First-principles data

At the rVV10 level, orthorhombic VW$_3$Se$_4$Te$_4$ (Pmm2, No. 25) shows an E$_{form}$ of -0.3 eV atom⁻¹.

According to BEEF-vdW, orthorhombic AlGa$_2$AgLa (Imm2, No. 44) has an E$_{form}$ of -0.4 eV atom⁻¹.

At the r²SCAN level, orthorhombic CuYSrSe$_3$ (Cmcm, No. 63) shows an E$_{form}$ of -1.8 eV atom⁻¹.

According to r2SCAN+D4, orthorhombic Na$_2$Fr$_2$TeSe (Imma, No. 74) (remark: doubtful: it includes the strain energy of another functional's geometry) has an E$_{form}$ of -1.2 eV atom⁻¹.

At the LDA level, YIn4N5 (I-4m2) shows an E$_{form}$ of -0.7 eV atom⁻¹.

At the r2SCAN+D3(BJ)-ATM level, monoclinic TaCaBa$_2$S$_6$ (C2/m, No. 12) shows an E$_{form}$ of -1.9 eV atom⁻¹.

According to HSE06, Sn3PbS8 (R-3) has an E$_{form}$ of -0.2 eV atom⁻¹.

At the r²SCAN level, tetragonal SnPbS$_2$ (P4/mmm, No. 123) shows an E$_{form}$ of -0.5 eV atom⁻¹.

At the GGA-PBEsol level, GaAl2P2Sb (Imm2) shows an E$_{form}$ of -0.3 eV atom⁻¹.

Measurements on ZnTiO3 (R-3) find a formation enthalpy of -2.681 eV/atom (298 K). According to GGA-PBEsol, triclinic ZnTiO$_3$ (zinc metatitanate) (P$\bar{1}$, No. 2) has an E$_{form}$ of -2.4 eV atom⁻¹.

According to rVV10, rhombohedral RuLi$_2$Cl$_6$ (R$\bar{3}$, No. 148) has an E$_{form}$ of -1.3 eV atom⁻¹.

According to HSE06, Sr2Lu2AgAuS6 (Amm2) has an E$_{form}$ of -1.7 eV atom⁻¹.